Calculated properties

r2SCAN-L gives CaSrBa₂SeS₃ (Pm) (remark: doubtful) a conduction-band effective mass of 0.46 m_0.
SevenNet-l3i5 (machine-learned potential) gives SnGe3STeSe2 (Pm) a highest Gamma-point phonon wavenumber of the calculated cell of 206.7 cm^-1.
HSE06 predicts that PdCrP (P6̄2m) has a theoretical energy gap of 0.00 eV.
HSE06 predicts that the (110) surface plane of AlPt₅ (C2/m) (film thickness 10.9 Å) (remark: doubtful: it includes the strain energy of another functional's geometry) has a surface formation energy of 1.91 J m⁻².